Relaxed structures from a DFT study of N2O adsorbed on Si(111), with one Cl on each top Si atom

They can include metastable forms and reference structures, such as a clean host or a free molecule. Learned potentials proposed many of the starting structures, and made any amorphous part.

A slab (Cl9H9N2OSi54), relaxed in r2SCAN+rVV10 with the first 27 atoms held:
75
Lattice="11.531 0 0 -5.7655 9.9862 0 0 0 28" pbc="T T F"
H 1.921 1.11 5
H 5.765 1.11 5
H 9.609 1.11 5
H 0 4.439 5
H 3.843 4.439 5
H 7.687 4.439 5
H -1.922 7.767 5
H 1.921 7.767 5
H 5.765 7.767 5
Si 1.922 1.11 6.495
Si 5.766 1.11 6.495
Si 9.609 1.11 6.495
Si 0 4.438 6.495
Si 3.844 4.438 6.495
Si 7.687 4.438 6.495
Si -1.922 7.767 6.495
Si 1.922 7.767 6.495
Si 5.766 7.767 6.495
Si 0 0 7.28
Si 3.844 0 7.28
Si 7.687 0 7.28
Si -1.922 3.329 7.28
Si 1.922 3.329 7.28
Si 5.766 3.329 7.28
Si -3.844 6.657 7.28
Si 0 6.657 7.28
Si 3.844 6.657 7.28
Si 0.001 0 9.628
Si 3.844 0 9.628
Si 7.688 -0.001 9.628
Si -1.922 3.329 9.628
Si 1.922 3.33 9.628
Si 5.766 3.329 9.629
Si -3.843 6.657 9.629
Si 0 6.657 9.629
Si 3.844 6.657 9.628
Si 0.002 2.219 10.414
Si 3.844 2.219 10.414
Si 7.688 2.218 10.415
Si -1.921 5.547 10.416
Si 1.923 5.548 10.417
Si 5.767 5.547 10.416
Si -3.843 8.876 10.415
Si 0.001 8.876 10.414
Si 3.845 8.876 10.414
Si 0.002 2.22 12.769
Si 3.844 2.22 12.769
Si 7.688 2.22 12.77
Si -1.921 5.548 12.771
Si 1.923 5.548 12.773
Si 5.767 5.548 12.771
Si -3.843 8.876 12.771
Si 0.001 8.875 12.769
Si 3.845 8.875 12.769
Si 1.923 1.109 13.54
Si 5.766 1.109 13.534
Si 9.612 1.109 13.534
Si 0.001 4.438 13.542
Si 3.845 4.438 13.542
Si 7.689 4.438 13.544
Si -1.92 7.766 13.542
Si 1.923 7.768 13.543
Si 5.767 7.766 13.541
Cl 1.924 1.109 15.602
Cl 5.754 1.109 15.599
Cl 9.627 1.108 15.598
Cl 0.001 4.438 15.603
Cl 3.847 4.438 15.603
Cl 7.69 4.422 15.603
Cl -1.918 7.765 15.603
Cl 1.925 7.784 15.603
Cl 5.767 7.765 15.603
O 7.729 0.003 18.292
N 7.7 1.18 18.35
N 7.673 2.305 18.403

A slab (Cl9H9N2OSi54), relaxed in r2SCAN+rVV10 with the first 27 atoms held:
75
Lattice="11.531 0 0 -5.7655 9.9862 0 0 0 28" pbc="T T F"
H 1.921 1.11 5
H 5.765 1.11 5
H 9.609 1.11 5
H 0 4.439 5
H 3.843 4.439 5
H 7.687 4.439 5
H -1.922 7.767 5
H 1.921 7.767 5
H 5.765 7.767 5
Si 1.922 1.11 6.495
Si 5.766 1.11 6.495
Si 9.609 1.11 6.495
Si 0 4.438 6.495
Si 3.844 4.438 6.495
Si 7.687 4.438 6.495
Si -1.922 7.767 6.495
Si 1.922 7.767 6.495
Si 5.766 7.767 6.495
Si 0 0 7.28
Si 3.844 0 7.28
Si 7.687 0 7.28
Si -1.922 3.329 7.28
Si 1.922 3.329 7.28
Si 5.766 3.329 7.28
Si -3.844 6.657 7.28
Si 0 6.657 7.28
Si 3.844 6.657 7.28
Si 0 -0.001 9.629
Si 3.844 -0.001 9.629
Si 7.688 0 9.629
Si -1.922 3.329 9.628
Si 1.922 3.328 9.628
Si 5.766 3.329 9.628
Si -3.843 6.658 9.628
Si 0.001 6.657 9.629
Si 3.844 6.657 9.629
Si 0.001 2.218 10.414
Si 3.845 2.218 10.414
Si 7.688 2.219 10.415
Si -1.921 5.548 10.414
Si 1.923 5.546 10.415
Si 5.767 5.548 10.414
Si -3.843 8.877 10.417
Si 0.001 8.876 10.416
Si 3.844 8.876 10.416
Si 0.001 2.217 12.769
Si 3.845 2.217 12.769
Si 7.688 2.218 12.771
Si -1.922 5.549 12.769
Si 1.923 5.549 12.771
Si 5.768 5.549 12.769
Si -3.843 8.877 12.773
Si 0.001 8.876 12.771
Si 3.844 8.876 12.771
Si 1.923 1.11 13.543
Si 5.767 1.109 13.542
Si 9.611 1.109 13.542
Si 0 4.437 13.535
Si 3.847 4.437 13.535
Si 7.689 4.437 13.54
Si -1.92 7.767 13.542
Si 1.923 7.766 13.544
Si 5.766 7.767 13.542
Cl 1.924 1.126 15.603
Cl 5.767 1.107 15.603
Cl 9.612 1.107 15.603
Cl -0.012 4.435 15.6
Cl 3.862 4.434 15.599
Cl 7.691 4.438 15.602
Cl -1.919 7.766 15.604
Cl 1.923 7.751 15.604
Cl 5.766 7.767 15.604
O 1.921 3.319 18.279
N 1.922 4.496 18.347
N 1.924 5.62 18.409
